Calculated properties

DFT-PBEsol gives the (10-10) surface of WCoGe (P-62m) (5.2 Å film) a theoretical band gap of 0.00 eV.